* SnGe5N8 (space group F-43m), -1.6% biaxial strain in the (001) plane: LDA elastic strain energy 6.181 meV atom⁻¹, average in-plane stress (σxx + σyy)/2 (tensile > 0) -6.222 GPa
* Mg3Hf2Ru (space group P4/mmm): TM electronic DOS in a window of about ±0.2 eV centered on the Fermi energy 0.867 states/eV per atom
* Mg3ZnZr4Bi4 (space group I4mm): r2SCAN+SOC electronic DOS in a window of about ±0.4 eV centered on the Fermi energy 0.449 states/eV per atom
* Sc2Co3Ga (space group R-3m), at 5 GPa: CHGNet 0.3.0 (machine-learned potential) V/N 13.7 Å³ per atom
* LiAu2ZnAl (space group P3m1): LDA V/N 16.2 Å³ per atom
* B2 RuAl (space group Pm-3m), +1.5% biaxial strain in the (110) plane, other dimensions held: r2SCAN electronic DOS in a window of about ±0.2 eV centered on the Fermi energy 0.794 states/eV per atom, average Fermi velocity 5.603 10⁵ m/s, elastic strain energy 9.467 meV atom⁻¹, average in-plane stress (σxx + σyy)/2 (tensile > 0) 7.271 GPa
* BaWSe4 (space group I41/amd), -1% biaxial strain in the (001) plane: PBEsol theoretical Eg (direct) 0.926 eV
* CaRuSi2 (space group P4/mmm): HSE06 electronic DOS in a window of about ±0.2 eV centered on the Fermi energy 0.282 states/eV per atom, average Fermi velocity 3.206 10⁵ m/s, G_VRH 74.28 GPa, aggregate Young's modulus Y (VRH) 185.2 GPa, elastic modulus C11 236.2 GPa, elastic modulus C12 47.30 GPa